Calculated properties

With DFT (r2SCAN), we obtain for InPdRhCa in F-43m, #216 a reflectance (450 nm) of 53 %, a reflectance (550 nm) of 55 %, a reflectance (633 nm) of 54 % and a reflectance (650 nm) of 55 %. Calculations on MgNb4Pt5 in P4/mmm with DFT (r2SCAN) yield a reflectance (450 nm) of 54 %, a reflectance (550 nm) of 62 %, a reflectance (633 nm) of 65 % and a reflectance (650 nm) of 66 %. With DFT (r2SCAN), we obtain for Ca4BaGe3 in P4/mmm, #123 a reflectance (450 nm) of 48 %, a reflectance (550 nm) of 38 %, a reflectance (633 nm) of 36 % and a reflectance (650 nm) of 37 %. With DFT (r2SCAN), we obtain for CuTiSi2 in I4/mmm, #139 a reflectance (450 nm) of 51 %, a reflectance (550 nm) of 54 %, a reflectance (633 nm) of 57 % and a reflectance (650 nm) of 57 %. With DFT (r2SCAN), we obtain for Y3LaB24 in Pmmm, #47 a reflectance (450 nm) of 27 %, a reflectance (550 nm) of 16 %, a reflectance (633 nm) of 6 % and a reflectance (650 nm) of 11 %. Calculations on IrNiHf in P63/mmc, #194 with DFT (r2SCAN) yield a reflectance (450 nm) of 45 %, a reflectance (550 nm) of 52 %, a reflectance (633 nm) of 51 % and a reflectance (650 nm) of 53 %. Calculations on Ag5Pt6 in C2/m, #12 with DFT (r2SCAN) yield a reflectance (450 nm) of 59 %, a reflectance (550 nm) of 64 %, a reflectance (633 nm) of 68 % and a reflectance (650 nm) of 69 %. Calculations on Y3Se4 in C2/m with r2SCAN+rVV10 yield a reflectance (450 nm) of 21 %, a reflectance (550 nm) of 15 %, a reflectance (633 nm) of 11 % and a reflectance (650 nm) of 10 %. Calculations on V2ZrP in Cmcm, #63 with DFT (r2SCAN) yield a reflectance (450 nm) of 50 %, a reflectance (550 nm) of 53 %, a reflectance (633 nm) of 53 % and a reflectance (650 nm) of 53 %. Calculations on ReN2 in P21/c with DFT (r2SCAN) yield a reflectance (450 nm) of 49 %, a reflectance (550 nm) of 47 %, a reflectance (633 nm) of 46 % and a reflectance (650 nm) of 45 %. Calculations on BiAg4Sr2Sb3 in P-4m2, #115 with r2SCAN+rVV10 yield a reflectance (450 nm) of 45 %, a reflectance (550 nm) of 38 %, a reflectance (633 nm) of 36 % and a reflectance (650 nm) of 34 %. With DFT (r2SCAN), we obtain for Nb2Ni2Au in P4/mbm a reflectance (450 nm) of 56 %, a reflectance (550 nm) of 55 %, a reflectance (633 nm) of 53 % and a reflectance (650 nm) of 54 %. With r2SCAN+rVV10, we obtain for Tl4N2Br5 in C2/m, #12 a reflectance (450 nm) of 13 %, a reflectance (550 nm) of 12 %, a reflectance (633 nm) of 13 % and a reflectance (650 nm) of 14 %. With DFT (r2SCAN), we obtain for La2PtGa5 in Cmcm a reflectance (450 nm) of 55 %, a reflectance (550 nm) of 58 %, a reflectance (633 nm) of 59 % and a reflectance (650 nm) of 58 %. Calculations on BeHf in Cmcm, #63 with DFT (r2SCAN) yield a reflectance (450 nm) of 39 %, a reflectance (550 nm) of 50 %, a reflectance (633 nm) of 55 % and a reflectance (650 nm) of 55 %. Calculations on Au2Pd4Y in I4/mmm, #139 with DFT (r2SCAN) yield a reflectance (450 nm) of 49 %, a reflectance (550 nm) of 54 %, a reflectance (633 nm) of 57 % and a reflectance (650 nm) of 57 %.